{"formula": "Mo (molybdenum)", "sg": "#229", "case": "cleavage fracture along a (100) sheet of H_i defects, 5.03 H per nm² or 1 per 2 primitive cells of the plane, neutral cell, cut between atomic planes 1.58 Å apart", "xc": "RPBE on rescaled r²SCAN geometries", "remark": "not checked against measurements; may be of another magnetic state", "change in unrelaxed cleavage energy per H atom with respect to the pristine crystal [eV]": -1.47, "critical stress σ_c for rigid cleavage, estimated at the r²SCAN peak-stress opening [GPa]": 32.0, "relative change in maximum cleavage stress with respect to the pristine crystal, estimated at the separation where the r²SCAN traction peaks [%]": -13.9}